the gas-phase protolysis SiF(OCH3)3 + HF → SiF2(OCH3)2 + CH3OH; PBE0-D3(BJ)//ωB97X-D3(BJ); enthalpy change of the reaction at 298 K: -33.3 kJ/mol